Compound & Space group & System & Theory & Remark & ⁵¹V anisotropic hyperfine coupling constant b (A_∥ = A_iso + 2b) [MHz] \\
\hline
C & Fd3̄m & substitutional vanadium dopant, charge -1, spin 1, about Td symmetry, nucleus: V with 12 C at 1.82 to 2.57 Å, part of the defect and with the most spin & HSE06 hybrid DFT & transition-metal guests' couplings missed their lab check; the orbital term is left out, and may be large & 0.00 \\
β-Si₃N₄ & P6₃/m & vanadium at the Si position, charge 0, spin 1/2, about Cs symmetry, nucleus: V with 4 N at 1.84 to 1.87 Å, part of the defect and with the most spin & HSE06 hybrid DFT & transition-metal guests' couplings missed their lab check; the orbital term is left out, and may be large & 98.8 \\